DFT results

With DFT-PBEsol, we obtain for the (110) surface of Ti₂V₂Ir [I4/mmm, No. 139] (6.4 Å film) a density of states within about 0.2 eV of the Fermi level of 1.167 states/eV per atom.
Calculations on the (110) surface of TaPd [P4/nmm, No. 129] (9.3 Å film) with r²SCAN+SOC yield a density of states within about 0.2 eV of the Fermi level of 0.781 states/eV per atom.
Calculations on a (110)-oriented film of Sc₂HfCu (about 9 Å thick (on the ordered crystal's own axes), with Mn for the outermost Cu) with HISS yield a density of states within about 0.2 eV of the Fermi level of 0.620 states/eV per atom, a spin polarisation near the Fermi level of 20.11 % and a largest spin moment on one atom of 4.476 μB.
Calculations on a (100)-oriented film of SrMgAg (about 8 Å thick (on the ordered crystal's own axes), with Au for the outermost Ag) with DFT-PBEsol yield a density of states within about 0.2 eV of the Fermi level of 0.534 states/eV per atom.
Calculations on MgIn2 [P-62m] with SG4 (remark: doubtful) yield a density of states within about 0.2 eV of the Fermi level of 0.478 states/eV per atom.
With vdW-DF-cx, we obtain for the (11-20) surface of La2Zr3Zn2 [R3m] (12.7 Å film) a density of states within about 0.2 eV of the Fermi level of 1.040 states/eV per atom.
Calculations on the (001) surface of NbSn [Cmcm, No. 63] (17.7 Å film) with DFT-PBEsol yield a density of states within about 0.2 eV of the Fermi level of 0.602 states/eV per atom.
Calculations on the (10-10) surface of YCuPb [P6₃mc, No. 186] (15.8 Å film) with DFT-HSE06 yield a density of states within about 0.2 eV of the Fermi level of 0.279 states/eV per atom.
Calculations on IrRh₂Pt [R-3m, No. 166] with DFT-r2SCAN yield a density of states within about 0.2 eV of the Fermi level of 1.238 states/eV per atom and a mean Fermi velocity of 4.769 10⁵ m/s.
Calculations on the (001) surface of TaVSi [Pnma] (7.8 Å film) with HSE12s yield a density of states within about 0.2 eV of the Fermi level of 0.496 states/eV per atom.
With BEEF-vdW, we obtain for the (101) surface of V₃B₂ [P4/mbm, No. 127] (9.2 Å film) a density of states within about 0.2 eV of the Fermi level of 0.597 states/eV per atom.
With DFT-HSE06, we obtain for the (100) surface of HfNb₂N [P4/nmm, No. 129] (8.1 Å film) a density of states within about 0.2 eV of the Fermi level of 0.495 states/eV per atom.